RPA@r2SCAN predicts that Ge2TeSe (space group P4/mmm, #123) has an excess enthalpy over a mechanical mixture of Fm-3m GeTe and Fm-3m GeSe of 28.45 meV/atom. HSE06 gives Ge4TeSe3 (space group Pm-3m) (remark: doubtful: it includes the strain energy of another functional's geometry) an excess enthalpy over a mechanical mixture of Fm-3m GeTe and Fm-3m GeSe of 10.90 meV/atom.